Co5Cu3 [P-6m2] was studied in PW91 (remark: doubtful: it includes the strain energy of another functional's geometry), where its formation energy equals 0.0 eV per atom.
Within PET-OMat-S (machine-learned potential), MoWS$_{2}$Se$_{2}$ [Pm, #6] (remark: doubtful: it includes the strain energy of another functional's geometry) is found to have a formation energy of -0.7 eV per atom.
PbGe$_{2}$SiS$_{5}$ [Cm, #8] was studied in MACE-MPA-0 (machine-learned potential), where its formation energy equals -0.3 eV per atom.
HfSn$_{2}$GeN$_{4}$ [Cm, #8] was studied in LDA+SOC (remark: doubtful: it includes the strain energy of another functional's geometry), where its formation energy equals -0.6 eV per atom.
VTa$_{5}$C$_{3}$N$_{3}$ [Imm2, #44] was studied in DFT-PBE (remark: doubtful: it includes the strain energy of another functional's geometry), where its formation energy equals -0.8 eV per atom.
MnW$_{4}$Er$_{9}$ [P6$_{3}$/mmc, #194] was studied in DFT-PBE, where its formation energy equals 0.2 eV per atom.
Within DFT (LDA), Pb$_{3}$Si$_{3}$C$_{4}$Ge$_{2}$ [P3m1, #156] (remark: doubtful: it includes the strain energy of another functional's geometry) is found to have a formation energy of 0.7 eV per atom.
Within DFT-r2SCAN, quartz (silicon(IV) oxide) [P3$_{2}$21, #154] is found to have a formation energy of -3.0 eV per atom. Measurements on SiO2 (P3221) find a formation enthalpy of -911 kJ/mol (α-quartz, 298 K).